Calculated properties

Within r2SCAN meta-GGA, Sc₁₆AuGe₁₁ [#81] is found to have a compression modulus of 86 GPa.
CsMnN₂ [#64] was studied in r2SCAN meta-GGA, where its compression modulus equals 38 GPa.